Calculated properties

Within PBEsol+SOC, Br substituting for O (site 3 of 3) in β-Li3PO4 (Pmn21) (1 in 16) is found to have a net μ_spin per cell of 1 μ_B, a largest atomic spin magnetic moment of 0.260 μ_B and a maximum magnitude of the site-projected orbital moment of 0.005 μ_B.